{"compound": "B diffusing along the Rh(111)/TiN(111) CSL interface (N termination)", "system": "domain-matched at 16:13 surface unit cells, 13.9° twist, TiN carrying strains of -0.4% and -0.4%", "method": "GGA-PBEsol", "remark": "the same calculation in r2SCAN missed its lab check; an idealized interface", "ΔE_sub of B relative to the most stable B state there [eV]": 0.66, "energy penalty for interstitial occupancy by B relative to its most stable state there [eV]": 0.00}